{"formula": "Hf0.5Zr0.5O2/SiO2/Si(001)", "case": "O atom (bonded to 1 Si at 1.63 Å and 1 Zr at 1.94 Å with an angle of 130°; 3.1 Å from the defect's centre; 2.2 Å into the amorphous SiO2 from the SiO2/Hf0.5Zr0.5O2 interface nearest the channel's lower face) at interstitial H (charge -1; 2.5 Å into the amorphous SiO2 from the SiO2/Hf0.5Zr0.5O2 interface nearest the channel's lower face) in a stack", "xc": "HSE06", "remark": "one small model of the interface; atoms move off their sites", "ground-state O partial charge from intrinsic atomic orbitals [e]": -0.82}
{"formula": "GeO2 on (110)-oriented Ge", "case": "O atom (bonded to 2 Ge at 1.74 to 1.77 Å with an angle of 132°; 3.3 Å from the defect's centre; 0.6 Å into the amorphous GeO2 from the interface) at a Ge dangling bond (backed by three Ge) (charge 0; spin moment 1 μB; 0.9 Å into the Ge from the interface) in a stack", "xc": "HSE06", "remark": "one small model of the interface", "ground-state O partial charge from intrinsic atomic orbitals [e]": -0.81}
{"formula": "amorphous SiO2 capped with amorphous Al2O3", "case": "O atom (bonded to 1 H at 1.05 Å and 2 Al at 1.77 to 1.81 Å; bonded to the added H; 0.6 Å into the amorphous Al2O3 from the interface) at an O vacancy with added H (charge +3; 0.6 Å into the amorphous Al2O3 from the interface) in a stack", "xc": "HSE06", "remark": "one small model of the interface; includes a wider rearrangement of the stack; atoms move off their sites; the passivant doesn't stay bonded at the defect", "ground-state O partial charge from intrinsic atomic orbitals [e]": -0.82}